DFT results

Crystal; Space group; System; Functional; Remark; Result
iridium (Ir); Fm-3m; (111) cleavage through a layer of substitutional Fe on Ir sites, iron sheet concentration 3.91/nm², equivalent to 1 in every 4 primitive planar cells, neutral supercell, split at an interlayer distance of 2.22 Å; DFT (r2SCAN); -; largest magnetic moment on any atom after complete rigid separation 3.38 μ_B
tungsten carbide (WC); P-6m2; freestanding 1.49-nm-diameter nanowire oriented along the [10-10] direction, 84 atoms per unit cell, composition W42C42; DFT (r2SCAN); "magnetic here, unlike the bulk, perhaps spuriously; functionals differ widely on its moments"; "maximum magnetic moment per atomic site 0.42 μ_B; minimum local magnetic moment (negative if antiparallel to the largest) -0.25 μ_B; signed sum of atomic magnetic moments in the 84-atom cell 1.67 μ_B"